According to r²SCAN, Cr3TlB4 (Pmmm) has a magnetic moment per atom of 0.85 Bohr magnetons per atom.

At the revPBE level, rhombohedral TiBiAl2O6 (No. 146) (using the TiBiFe2O6 cell parameters) shows a magnetic moment per atom of 0.10 Bohr magnetons per atom.

According to r²SCAN, monoclinic MnFeGaAs (No. 4) ((010) plane strained biaxially by +2.25%, remaining dimensions unchanged) has a magnetic moment per atom of 1.11 Bohr magnetons per atom.

At the PBEsol level, trigonal CdMnS2 (No. 156) (remark: not the ground state) shows a magnetic moment per atom of 1.25 Bohr magnetons per atom.

At the r²SCAN level, TiNbO4 (P21) shows a magnetic moment per atom of 0.17 Bohr magnetons per atom.

At the WC level, L12 FeNi3 (No. 221) (uniaxially strained by +1.5% along [001]) shows a magnetic moment per atom of 1.18 Bohr magnetons per atom. As measured, unstrained FeNi3 (Cu3Au type, Pm-3m) has a saturation moment per atom of 1.2 μB (ordered, approximate).

At the HSEsol level, cubic VCl (No. 225) (remark: not the ground state) shows a magnetic moment per atom of 1.97 Bohr magnetons per atom.

At the PBEsol level, NaVS2 (C2/m) (+4.5% biaxial strain in the (001) plane, other dimensions held) shows a magnetic moment per atom of 0.00 Bohr magnetons per atom.